| Crystal | Symmetry | Method | Lowest optical phonon at the zone centre (negative if imaginary) [cm⁻¹] | Mean electronic relative permittivity | Long-wavelength refractive index (mean over directions) |
|---|---|---|---|---|---|
| Tl3ClBr2 | P-6m2 | DFT-PBE | 16.69 | 4.407 | 2.099 |